crystal  system  theory  remark  monolayer height, measured from the uncoated surface's highest atom to the molecules' highest atom with H omitted [Å]
uncoated AlN(101̄0) substrate  ordered monolayer of the phosphonic acid C12H27O3P (R-PO(OH)2 → RPO3H* + H*, R = dodecyl, H* on a surface anion), packing density 3.24 molecules/nm², 1 per supercell  rev-vdW-DF2  this kind of calculation missed its lab check; protons moved, so the layer isn't quite the equation's product  12.0
uncoated MgO(100) substrate  ordered monolayer of the amine C4H11N (R-NH2 → RNH2*, R = butyl), packing density 3.79 molecules/nm², 1 per supercell  rev-vdW-DF2  this kind of calculation missed its lab check  5.0
(111) face of bare iridium  ordered monolayer of the alcohol C12H26O (R-OH → RO* + ½ H2, R = dodecyl), packing density 4.49 molecules/nm², 2 per supercell  rev-vdW-DF2  this kind of calculation missed its lab check  13.8
(111) face of bare rhodium  ordered monolayer of the phosphonic acid C2H7O3P (R-PO(OH)2 → RPO3H* + ½ H2, R = ethyl), packing density 4.6 molecules/nm², 2 per supercell  rev-vdW-DF2  this kind of calculation missed its lab check  4.9
uncoated rutile-phase SnO₂(110)  ordered monolayer of the phosphonic acid C7H9O3P (R-PO(OH)2 → RPO3H* + H*, R = benzyl, H* on a surface anion), packing density 3.11 molecules/nm², 2 per supercell  rev-vdW-DF2  this kind of calculation missed its lab check; sensitive to the slab's thickness; a proton has passed between the heads, so the equation gives their average form  5.8
clean wurtzite ZnO(101̄0)  ordered monolayer of the carboxylic acid C5H10O2 (R-COOH → RCOO* + H*, R = butyl, H* on a surface anion), packing density 4.47 molecules/nm², 3 per supercell  rev-vdW-DF2  this kind of calculation missed its lab check  6.5